With BEEF-vdW, we obtain for hexagonal Y4InSnC2 (No. 187) a calculated E_gap of 0.0 eV.
Calculations on the (0 1 0) surface of monoclinic ScIn2GaN4 (No. 8) (6.4 Å film) with HSE06 yield a calculated E_gap of 0.9 eV.
Calculations on the (1 1 1) surface of Cu3Au-type PtNi3 (4.2 Å film) with r2SCAN yield a calculated E_gap of 0.0 eV.
Calculations on the (1 0 0) surface of tetragonal Mg2SnSiP4 (No. 82) (5.8 Å film) with N12-SX yield a calculated E_gap of 1.6 eV.
Calculations on cubic TaIrZn2 (No. 216) with MGGAC yield a calculated E_gap of 0.2 eV.
With LDA, we obtain for the (0 0 1) surface of tetragonal RuRh2 (No. 139) (17.0 Å film) a calculated E_gap of 0.0 eV.
With HSE12s+SOC, we obtain for the (1 0 0) surface of orthorhombic NbW2Mo3 (No. 65) (9.0 Å film) a calculated E_gap of 0.0 eV.
Experimentally, ZrB12 (Fm-3m) has a band gap of 0 eV (a metal, no gap). With HSE06, we obtain for cubic zirconium dodecaboride (No. 225) a calculated E_gap of 0.0 eV.
With PBEsol, we obtain for the (10-10) surface of Sc4Zn3Si (R-3m) (6.7 Å film) a calculated E_gap of 0.0 eV.
With PBEsol+DMFT, we obtain for the (11-20) surface of hexagonal Ta3VN4 (No. 187) (5.8 Å film) a calculated E_gap of 0.0 eV.
Calculations on hexagonal Sc4C2SSe (No. 187) with OFR2 yield a calculated E_gap of 0.0 eV.
With GW (G₀W₀@PBEsol), we obtain for rhombohedral Os4SiGe3 (No. 146) a calculated E_gap of 0.7 eV.
With HISS, we obtain for the (010) surface of Ru3CuAl8 (Immm) (12.5 Å film) a calculated E_gap of 0.0 eV.
Calculations on monoclinic Hf2S3Se (No. 11) with HSE06+D3 yield a calculated E_gap of 1.6 eV.
With r²SCANh, we obtain for triclinic SnGe2C3Si2 (No. 1) a calculated E_gap of 0.7 eV.
Calculations on the (0 1 0) surface of orthorhombic HgZn3STe3 (No. 38) (12.7 Å film) with HISS yield a calculated E_gap of 1.3 eV.
With B1WC, we obtain for monoclinic Cs2BaZnCdS4 (No. 8) a calculated E_gap of 3.0 eV.
With PBEsol, we obtain for In4Al3GaN2As6 (Cm) a calculated E_gap of 0.0 eV.
With HSE06, we obtain for tetragonal SrPdSb (No. 109) a calculated E_gap of 0.0 eV.
Calculations on the (1 0 0) surface of tetragonal CaRuRhC2 (No. 119) (14.8 Å film) with SOGGA yield a calculated E_gap of 0.0 eV.
With TASK, we obtain for the (11-20) surface of CoPtNi2Si5 (P3m1) (7.5 Å film) a calculated E_gap of 0.0 eV.
With PBEsol, we obtain for tetragonal Mg3ZnIn2 (No. 123) a calculated E_gap of 0.0 eV.
With r²SCAN+D4, we obtain for a sheet of In3SeF7 (P3m1) (1 layer) a calculated E_gap of 3.6 eV.
With HISS, we obtain for CrP4 (C2/c) (remark: doubtful) a calculated E_gap of 0.9 eV.